First-principles data

* Pm-3m BaNbO3(100) on Pm-3m NbIr3(100): r²SCAN+rVV10 W<sub>sep</sub> 4.50 J/m², shortest interatomic distance across the interface 2.39 Å, contact potential difference (CPD) -2.78 eV
* I4/mmm In(101) on P-6m2 WC(10-10), fit 4: r²SCAN+rVV10 W<sub>sep</sub> 2.05 J/m², shortest interatomic distance across the interface 2.25 Å, contact potential difference (CPD) -1.51 eV
* Pm-3m CoAl(110) on Fd-3m Mg2GeO4(110): r²SCAN+rVV10 with HSE06 band edges (remark: this method failed a lab check: a barrier's change between two metals on one substrate) barrier height Φ<sub>Bn</sub> 1.43 eV, barrier height Φ<sub>Bp</sub> 3.82 eV
* P6<sub>3</sub>/mmc GaSe(0001) on top of R-3m GeSb<sub>2</sub>Te<sub>4</sub>(0001): r²SCAN+rVV10 W<sub>sep</sub> 0.226 J/m², shortest interatomic distance across the interface 3.76 Å, potential step due to the interface dipole -0.0201 eV